Computed values

At the LDA level, Sn2TeSe4S2 (C2) (remark: doubtful: it includes the strain energy of another functional's geometry) shows a ΔH_mix relative to Sn2TeS6 (P-31m) and Sn2TeSe6 (P-31m) of 2.290 meV per atom.